NaPbYF6 (P42nm) | r2SCAN meta-GGA | lead 6s occupation number per atom: 1.9 | occupied Pb 6s band center relative to the valence band maximum: -4.12 eV | lead 6p occupation number per atom: 0.6 | occupied Pb 6p band center relative to the valence band maximum: -3.21 eV | yttrium 4d occupation number per atom: 1.0 | occupied Y 4d band center relative to the valence band maximum: -3.05 eV
Rh3Zn2 (P4/mmm) | r2SCAN meta-GGA | free-carrier plasma energy without interband screening: 4.95 eV | lowest principal unscreened plasma frequency: 2.99 eV | −Re(ε)/Im(ε) at a wavelength of 633 nm: 0.43 | solar absorptance αs (opaque): 29 % | T_vis of a 10 nm film: 22 % | hyperbolic window width: 0.00 eV
Ni7AsP2 (I4/mmm) | r2SCAN meta-GGA | g(EF): 0.72 per eV per atom
Mg2Ag9Ga (P4/mmm) | r2SCAN meta-GGA | hyperbolic window width: 0.00 eV | mean imaginary part of the interband dielectric function from 800 to 2500 nm: 20
Ca3Pd2Pt (P4/mmm) | r2SCAN meta-GGA | 400–700 nm absorption cross section per volume of a sphere in water in the small-particle limit: 35 μm²/μm³ | 700–1350 nm absorption cross section per volume of a sphere in water in the small-particle limit: 3.6 μm²/μm³
TiCu4Zn5 (P4/mmm) | r2SCAN meta-GGA | g(EF): 0.31 per eV per atom
PuCdSb2 (P4/nmm) | r²SCAN+rVV10 | shortest Cd–Sb distance: 3.01 Å | shortest Sb–Sb bond length: 3.12 Å | shortest Pu–Sb distance: 3.22 Å
Cu3TaTe3S (R3m) | r²SCAN+rVV10 | me* (DOS): 2.5 m0 | conduction band effective density of states Nc at 300 K: 1e+20 cm^-3 | energy distance from the lowest conduction band to the next: 0.40 eV | mh*: 0.44 m0 | mdh*: 0.43 m0 | valence band effective density of states Nv at 300 K: 7.1e+18 cm^-3